Computed values

Compound & Case & Theory & Remark & Energy of the final state relative to the neutral dangling bond alone, H2 in the gas and an electron at the conduction edge of In0.5Ga0.5As [eV] \\
\hline
As dangling bond (backed by one Al, one Ga and one In) near the interface of Al2O3 on As-terminated In0.5Ga0.5As(001) & 1.1 Å into the In0.5Ga0.5As from interface 1, the upper As-terminated (001) face of In0.5Ga0.5As against Al2O3, total charge -1, reaction: As-H + H in a bond of the channel → bare As + H2 & DFT-HSE06 & one path at one site in one model; the bonds that change differ from those named; the H2 is bound to the site; the end is hardly a minimum; not checked against measurements & 0.58 \\